DFT results

DFT (PBEsol) run on HfPdSb in Pnma, (010) surface, 4.4 Å film finished: work function = 4.26 eV
MACE-MPA-0 (machine-learned potential) run on Bi2Ge2O7 in C2/m (remark: without LO-TO splitting) finished: highest zone-center phonon = 833 cm-1